Simulation summary

According to r2SCAN, monoclinic Ca₄PdPt [C2/m, #12] has a Debye temperature Θ_D from the average sound velocity of 145.4 K.

According to AM05, tetragonal IrNb₂Pt₅ [I4/mmm, #139] has a volume of 15 Å3/atom.

According to r2SCAN, InAl3As4 [I-42m] has a volume of 24 Å3/atom.

At the r2SCAN level, Ba2SrV2O8 [R-3m] shows a lattice parameter along the a axis of 5.741 Å, a cell length c of 21.05 Å, a calculated density of 4.908 g/cm^3 and an avg. NN distance r_NN of 1.905 Å.

At the HSE06 level, monoclinic K₂SSbScTe₃ [Pm, #6] (-1.2% strain applied along the [001] axis) shows a calculated band gap E_g of 1.9 eV.

At the PBEsol+DMFT level, monoclinic CaCl₆Mn [C2, #5] shows a calculated band gap E_g of 1.7 eV.

At the PBEsol level, trigonal ordered Ge₀.₂Si₀.₈C [P3m1, #156] shows an isotropic aggregate V_S of 6.821 km s⁻¹ and a Debye temperature Θ_D from the average sound velocity of 1017 K.

According to PBEsol, monoclinic BiGe₂SbTe₅ [Cm, #8] (remark: without LO-TO splitting) has an ω_max(Γ) of 162 1/cm.

At the HISS+SOC level, rhombohedral ordered PbS₀.₈Se₀.₂ [R3̄m, #166] shows a calculated minimum vertical band gap of 0.362 eV.

At the r2SCAN level, rhombohedral AsBeK₂PRb₂ [R3m, #160] (-2% strain applied along the [112̄0] axis) shows a total energy per atom referenced to zero strain of 1.096 meV atom⁻¹ and a σ_uniaxial (tensile > 0) of -0.499 GPa.

According to LDA, tetragonal ordered Ca₅Mg₀.₅Cd₀.₅ [I4/mmm, #139] has a ΔE_f of -0.1 eV atom⁻¹.

According to PBEsol, rhombohedral CN₂Zn [R3̄m, #166] has a modulus of rigidity (Hill average) of 32.37 GPa, a Young's modulus (Voigt–Reuss–Hill average) of 89.32 GPa, a C11 of 157.7 GPa, a C12 of 70.81 GPa and a C13 of 86.78 GPa.